Simulation summary

Within HSE06, CsFrTeCl6 in F-43m, no. 216 is found to have an alloy formation enthalpy from the Fm-3m parent compounds Fr2TeCl6 and Cs2TeCl6 of 0.342 meV per atom.